First-principles data

An O atom (bonded to 1 In and 2 Ga; 2.64 Å from the defect) at interstitial H (charge -1; as H on metal; nearest metals In at 1.8 Å, In at 1.9 Å, Ga at 2.9 Å, Ga at 3.0 Å and Ga at 3.1 Å) in amorphous In-Ga-Zn oxide (In:Ga:Zn = 3:2:1) was studied in HSE06 on r2SCAN geometries (remark: such values missed their lab check; a learned potential made the glass; usually not the lowest form at this charge; includes a lasting rearrangement of the glass), where its C_Q (e²qQ/h) of ¹⁷O equals 6.22 MHz.
An O atom (bonded to 1 In, 2 Ga and 1 Zn; to 1 In, 1 Ga and 2 Zn without the defect; 3.83 Å from the defect) at interstitial H (charge -1; as a hydroxyl; nearest metals Zn at 2.3 Å, Zn at 2.3 Å, Zn at 2.6 Å, Zn at 2.7 Å and In at 2.8 Å) in amorphous oxide with a metal composition of In:Ga:Zn = 1:3:6 was studied in r2SCAN (remark: such values missed their lab check; a learned potential made the glass; metals trap two of the electrons, and in HSE06 such forms are almost never as stable as charge +1), where its C_Q (e²qQ/h) of ¹⁷O equals -2.87 MHz and its EFG asymmetry parameter η equals 0.82.